formula & symmetry & case & functional & remark & result \\
\hline
Ga2SeS & - & sheet, +0.5% biaxial strain in its plane & DFT-LDA & - & strain-induced change in total energy 0.343 meV/atom; mean normal membrane stress (tension positive) 0.531 N/m \\
Hf2TiS3Se3 & Cm & -0.75% biaxial strain in the (001) plane & rev-vdW-DF2 & - & strain-induced change in total energy 1.348 meV/atom; average in-plane normal stress (+ tensile, − compressive) -1.171 GPa \\
La$_{2}$NCl$_{3}$ & Ibam, #72 & ε$_{biax}$ = -0.5% in the (001) plane & DFT (PBEsol) & - & strain-induced change in total energy 0.414 meV/atom; average in-plane normal stress (+ tensile, − compressive) -0.476 GPa \\
NiCoFe & Imm2, #44 & +2% strain along [100], no Poisson relaxation & MACE-MPA-0 (machine-learned potential) & - & strain-induced change in total energy 3.886 meV/atom; uniaxial tensile stress (negative in compression) 5.370 GPa \\
SnSi3Ge4 & I-42m & +3.6% shear strain between [001] and [110] & SevenNet-0 (machine-learned potential) & - & strain-induced change in total energy 2.512 meV/atom; shearing stress 0.955 GPa \\
TaScO$_{4}$ & Cmc2$_{1}$, #36 & uniaxial [010] strain of -1.5% & SevenNet-0 (machine-learned potential) & - & strain-induced change in total energy 0.984 meV/atom; uniaxial tensile stress (negative in compression) -1.629 GPa \\
WNbMoTaN$_{4}$ & Pmm2, #25 & +4.5% [100]/[010] shear strain & CHGNet 0.3.0 (machine-learned potential) & - & strain-induced change in total energy 4.099 meV/atom; shearing stress 2.607 GPa \\
Zn4S3Te & Cm & -2% biaxial strain in the (001) plane & Stillinger-Weber (force field) & - & strain-induced change in total energy 7.593 meV/atom; average in-plane normal stress (+ tensile, − compressive) -2.781 GPa \\
chalcopyrite GaAgS$_{2}$ & I$\bar{4}$2d, #122 & ε$_{biax}$ = +1% in the (001) plane & PET-OMAD-S+D3(BJ) (machine-learned potential) & - & strain-induced change in total energy 0.833 meV/atom; average in-plane normal stress (+ tensile, − compressive) 0.606 GPa \\
GaScMgO$_{4}$ & R3m, #160 & ε$_{biax}$ = +0.8% in the (0001) plane & PET-OMAD-S (machine-learned potential) & - & strain-induced change in total energy 1.246 meV/atom; average in-plane normal stress (+ tensile, − compressive) 2.196 GPa \\
Sn$_{8}$AuPd & C222, #21 & ε$_{biax}$ = -2.25% in the (001) plane & DFT (PBEsol) & doubtful & strain-induced change in total energy 11.35 meV/atom \\
AlGa$_{5}$In$_{2}$P$_{8}$ & P3m1, #156 & +3% strain along [1$\bar{1}$00], no Poisson relaxation & DFT (PBEsol) & - & strain-induced change in total energy 7.911 meV/atom; uniaxial tensile stress (negative in compression) 3.994 GPa \\